Computed values

[rev-vdW-DF2] step MoO2Cl2* + B* → MoO2Cl* + BCl* on Mo(110) with a preadsorbed B coverage of 23.2 nm⁻², 1.12 nm² cell (remark: the barrier may be far too high, as the path may not begin at the reactant's lowest pose): Cl-B bond length in the transition state (forming bond) = 2.47 Å, modulus of the imaginary harmonic frequency of the transition structure on a rigid slab = 137 1/cm, transition-state net Bader charge of the adsorbate = -0.70 e, ZPE correction to the forward barrier = -0.04 eV